DFT results

| Compound | Symmetry | Method | Hole mass (harmonic mean over directions) [m_e] |
|---|---|---|---|
| Ga4C2SSe | I-4 | MS2 | 0.285 |